{"compound": "orthorhombic NbWMoFe", "space_group": "Imm2", "method": "DFT (PBEsol)", "density of states within about 0.4 eV of the Fermi level [states/eV per atom]": 0.836, "spin polarisation near the Fermi level [%]": 36.37, "highest zone-centre vibration of the computed cell [cm⁻¹]": 251.8, "largest spin moment on one atom [μB]": 1.236}